First-principles data

PET-MAD, on structures that it relaxed and DFT didn't run on Mg-Ni-Pt-Zn compound MgNiPt₄Zn₄ (P-1, triclinic), (001) face (remark: on the PtZn side of (001), with the saddle 0.08 eV below the gas) finished: dissociative adsorption barrier of gas-phase H₂ (MLIP, on MLIP-relaxed structures) = 0.00 eV
PET-MAD, on structures that it relaxed and DFT didn't run on Ni-V-Pb compound Ni₂VPb (I4/mmm, tetragonal), (001) face (remark: on (001), nearest to Ni and Pb) finished: dissociative adsorption barrier of gas-phase H₂ (MLIP, on MLIP-relaxed structures) = 1.41 eV, transition-state energy for H₂ dissociation (MLIP energies and geometries) = 1.41 eV
PET-MAD, on structures that it relaxed and DFT didn't run on Sc7VO12 (C2/c), (111) surface (remark: on (111), next to Sc and V) finished: dissociative adsorption barrier of gas-phase H₂ (MLIP, on MLIP-relaxed structures) = 1.47 eV, dissociation barrier of adsorbed H₂ (MLIP, on MLIP-relaxed structures) = 1.63 eV, transition-state energy for H₂ dissociation (MLIP energies and geometries) = 1.47 eV, machine-learned force field (MLFF) energy of side-by-side H₂ dissociation products at MLFF-optimized geometries = 1.22 eV
PET-MAD, on structures that it relaxed and DFT didn't run on KTi2O4 (Pmmn), (010) surface (remark: on (010), next to K and Ti) finished: dissociative adsorption barrier of gas-phase H₂ (MLIP, on MLIP-relaxed structures) = 1.78 eV, dissociation barrier of adsorbed H₂ (MLIP, on MLIP-relaxed structures) = 1.91 eV, transition-state energy for H₂ dissociation (MLIP energies and geometries) = 1.78 eV, machine-learned force field (MLFF) energy of side-by-side H₂ dissociation products at MLFF-optimized geometries = 1.15 eV
PET-MAD, on structures that it relaxed and DFT didn't run on Ni9CdInSnN3 (P3m1), (01-11) surface (remark: on the Ni3CdInSn side of (01−11), with the saddle 0.41 eV below the gas) finished: dissociative adsorption barrier of gas-phase H₂ (MLIP, on MLIP-relaxed structures) = 0.00 eV
PET-MAD, on structures that it relaxed and DFT didn't run on molybdenum gold nitride Mo₂AuN (R-3m, rhombohedral), (0001) face (remark: on (0001), next to Au) finished: dissociative adsorption barrier of gas-phase H₂ (MLIP, on MLIP-relaxed structures) = 0.48 eV, dissociation barrier of adsorbed H₂ (MLIP, on MLIP-relaxed structures) = 0.77 eV, transition-state energy for H₂ dissociation (MLIP energies and geometries) = 0.48 eV, machine-learned force field (MLFF) energy of side-by-side H₂ dissociation products at MLFF-optimized geometries = 0.06 eV
PET-MAD, on structures that it relaxed and DFT didn't run on palladium platinum tin sulfide PdPt₃Sn₄S₄ (Pca2₁, orthorhombic), (010) face (remark: on (010), next to Pd and S) finished: dissociative adsorption barrier of gas-phase H₂ (MLIP, on MLIP-relaxed structures) = 0.78 eV, transition-state energy for H₂ dissociation (MLIP energies and geometries) = 0.78 eV, machine-learned force field (MLFF) energy of side-by-side H₂ dissociation products at MLFF-optimized geometries = 0.32 eV
PET-MAD, on structures that it relaxed and DFT didn't run on Ni6GaGe2Sb (Pmc21), (010) surface (remark: on (010), with the saddle 0.04 eV below the gas) finished: dissociative adsorption barrier of gas-phase H₂ (MLIP, on MLIP-relaxed structures) = 0.00 eV